Simulation summary

| Compound | Case | Method | Remark | Result |
|---|---|---|---|---|
| clean TiN (100) facet | reaction Si2Cl6 → Si(SiCl3)Cl2* + Cl* at a full inhibitor layer of butanethiol (bound by BuSH → C4H9S* + ½ H2; 5.6 per nm²), in-plane cell area 1.78 nm² | r²SCAN+rVV10 | not checked against measurements; from a constrained structure, not a true saddle; the reference layer relaxed to a lower form | energy of the transition state with respect to the separated reactants 3.48 eV; reaction barrier from the adsorbed state 3.84 eV; ΔETS, inhibited minus uninhibited surface, each at its best site 6.42 eV |
| H/Ru(0001) (θ = 1 ML, fcc hollows) | reaction RuCp2 → Ru(C5H5)* + C5H5* (RuCp2 = bis(cyclopentadienyl)ruthenium), cell footprint 1.01 nm², gas pressure set to 10 Pa | transition-state theory on r²SCAN+rVV10 | this method missed its lab check on sticking probabilities; another reaction may be faster; the saddle covers only part of the step; the saddle may be that of another motion; with estimated vibrations | log10(A / s⁻¹) for the reaction from the adsorbed state at 250 °C 12.4; decadic logarithm of the rate coefficient in s⁻¹ for reaction out of the adsorbed state at 250 °C -7.0 |
| clean W(110) | reaction Hf(NMe2)4 → C8H23HfN4* + H* (by C-H scission; Hf(NMe2)4 = tetrakis(dimethylamido)hafnium) at a full inhibitor layer of butyltrihydroxysilane (bound by Si(nBu)(OH)3 → SiC4H11O3* + ½ H2; 5.4 per nm²), cell footprint 1.48 nm², gas pressure set to 10 Pa | transition-state theory on optB88-vdW//r²SCAN+rVV10 | not checked against measurements; from a constrained structure, not a true saddle; includes a rearrangement of the surface; other bonds change too; the inhibitors move aside, over an unknown barrier; with estimated vibrations | decadic logarithm of the rate coefficient in s⁻¹ for reaction out of the adsorbed state at 250 °C -72.9 |
| aminated monoclinic HfO2(001), with 3.8 bridging NH2 and 3.8 bridging OH per nm² | reaction [C6H6N]* + MoO2Cl2 → Cl* + [C6H6N]MoO2Cl at a full inhibitor layer of aniline (bound by aniline + NH2* → C6H6N* + NH3; 3.8 per nm²), 1.06 nm² cell | r²SCAN+rVV10 | not checked against measurements; an unconfirmed saddle; the slab has a lower form | energy of the transition state with respect to the separated reactants 0.39 eV; reaction barrier from the adsorbed state 1.00 eV |
| clean Cu(111) | bis(2,4-dimethylpentadienyl)ruthenium adsorbed, cell footprint 1.48 nm², gas pressure set to 10 Pa | transition-state theory on r²SCAN+rVV10 | - | log10 of the equilibrium fractional coverage by the intact molecule at 250 °C, ignoring reactions -2.4 |
| amorphous SiO2 with 4.1 OH per nm² | reaction O-[C3H9Si]* + Ta(NtBu)(NMe2)3 → O-Ta(NtBu)(NMe2)2* + [C3H9Si]NMe2 (Ta(NtBu)(NMe2)3 = (tert-butylimido)tris(dimethylamido)tantalum) at a full inhibitor layer of (dimethylamino)trimethylsilane (bound by SiMe3(NMe2) + H* → SiC3H9* + C2H7N; 2.8 per nm²), less one molecule per cell,, 1.45 nm² cell, gas at 10 Pa | transition-state theory on HSE06-D3(BJ)//r²SCAN+rVV10 | not checked against measurements; from a constrained structure, not a true saddle; one patch of a glass that a learned potential made; the slab has a lower form; the true top may be higher; with estimated vibrations | log10 of the site-normalized net reaction rate in s⁻¹ at 150 °C, with competing channels neglected -16.2; log10 of the site-normalized net reaction rate in s⁻¹ at 250 °C, with competing channels neglected -13.9; log10 of the site-normalized net reaction rate in s⁻¹ at 350 °C, with competing channels neglected -12.2 |
| bare Mo(110) | inhibitor layer of iodoethane (bound by EtI → C2H5* + I*), 1.54 nm² cell | RPBE//r²SCAN+rVV10 | r2SCAN+rVV10 missed its lab check on layers' densities and losses | reaction energy per additional molecule on increasing the coverage from 0 to 0.7 nm⁻² -2.30 eV |